{"compound": "GaAl3As3Sb", "space_group": "Cm", "system": "+3% shear strain between [001] and [010]", "method": "DFT-LDA", "average distance from each atom to its closest neighbor [angstrom]": 2.456, "shortest As–neighbor distance in the first coordination shell [angstrom]": 2.421, "largest As–ligand distance in the first coordination shell [angstrom]": 2.489}
{"compound": "K2CaH2Cl2", "space_group": "P4/mmm", "method": "r2SCAN+D3(BJ)", "remark": "doubtful: it includes the strain energy of another functional's geometry", "formation enthalpy [eV atom⁻¹]": -1.49}
{"compound": "Ni₄GeSi₃", "space_group": "R3", "system": "biaxially strained by +1.5% in the (101̄0) plane", "method": "PET-OMat-S (machine-learned potential)", "V/N [Å³ per atom]": 12.0}
{"compound": "Sc2PbSnO6", "space_group": "R-3", "method": "MACE-MPA-0 (machine-learned potential)", "formation enthalpy [eV atom⁻¹]": -2.51}
{"compound": "ZrS₃", "space_group": "P2₁/m", "system": "biaxially strained by +1% in the (001) plane", "method": "rVV10", "V/N [Å³ per atom]": 21.7}
{"compound": "Sc3InN4", "space_group": "Cmmm", "method": "DFT-LDA", "lowest ω_opt(Γ) (< 0 if imaginary) [cm-1]": 138.9}
{"compound": "Zn₅S₃Se₂", "space_group": "Cm", "method": "GGA-PBEsol", "lattice parameter a [angstrom]": 6.694, "b [angstrom]": 3.866, "lattice parameter c [angstrom]": 15.98, "crystallographic density Dx [g/cc]": 4.711, "average distance from each atom to its closest neighbor [angstrom]": 2.344, "angle β between the conventional lattice vectors a and c [degrees]": 98.02}
{"compound": "chalcopyrite MgSiN₂", "system": "uniaxial strain ∥ [110]: -0.75%", "observed": "unstrained MgSiN2 (Pna21): density = 3.12 g/cm³ (X-ray density, X-ray powder diffraction)", "method": "GGA-PBE", "lattice parameter a [angstrom]": 4.604, "lattice parameter c [angstrom]": 8.130, "crystallographic density Dx [g/cc]": 3.100, "average distance from each atom to its closest neighbor [angstrom]": 1.846, "shortest N–neighbor distance in the first coordination shell [angstrom]": 1.761, "largest N–ligand distance in the first coordination shell [angstrom]": 1.763}
{"compound": "Ti3Mo2N5", "space_group": "R-3m", "method": "SCAN", "remark": "doubtful: it includes the strain energy of another functional's geometry", "formation enthalpy [eV atom⁻¹]": -1.27}
{"compound": "HfTiO₄", "space_group": "P2₁/c", "observed": "HfTiO4 (Pbcn): density = 7.21 g/cm³", "method": "GGA-PBE", "lattice parameter a [angstrom]": 5.665, "b [angstrom]": 4.785, "lattice parameter c [angstrom]": 5.681, "crystallographic density Dx [g/cc]": 6.828, "average distance from each atom to its closest neighbor [angstrom]": 1.989, "angle β between the conventional lattice vectors a and c [degrees]": 113.5}
{"compound": "LaSbO₄", "space_group": "Cmc2₁", "method": "SevenNet-l3i5 (machine-learned potential)", "GH [GPa]": 61.13, "Young's modulus E in the Hill approximation [GPa]": 157.8, "ν (Hill average)": 0.291, "longitudinal wave velocity of the polycrystalline aggregate [km s⁻¹]": 5.692, "polycrystalline shear wave velocity [km s⁻¹]": 3.091, "θD from the mean sound velocity [K]": 425.6}
{"compound": "In₂AlP₃", "space_group": "P3̄m1", "system": "P3m1 ordering, 33% unlike pairs", "method": "LAK", "D(E) averaged from about 0.4 eV below to about 0.4 eV above EF [states/eV per atom]": 0.332}
{"compound": "GeSe", "system": "2D slab, strained -1.5% along both in-plane axes", "method": "PET-OMAD-S (machine-learned potential)", "strain energy [meV/atom]": 3.917, "mean in-plane stress (σxx + σyy)/2 (negative in compression) [N/m]": -1.087}
{"compound": "Ba₃Mn₂O₈", "space_group": "R3̄m", "system": "uniaxial strain ∥ [0001]: +1.5%", "method": "r2SCAN+rVV10", "net magnetization [Bohr magnetons per atom]": 0.31}
{"compound": "Al2B4N3P3", "space_group": "Amm2", "method": "rev-vdW-DF2", "V/N [Å³ per atom]": 13.9}
{"compound": "W₃MoSe₆Te₂", "space_group": "Pmm2", "system": "under +1.8% shear between [010] and [001]", "method": "PBE+D3(BJ)", "average distance from each atom to its closest neighbor [angstrom]": 2.561, "shortest W–neighbor distance in the first coordination shell [angstrom]": 2.519, "largest W–ligand distance in the first coordination shell [angstrom]": 2.699}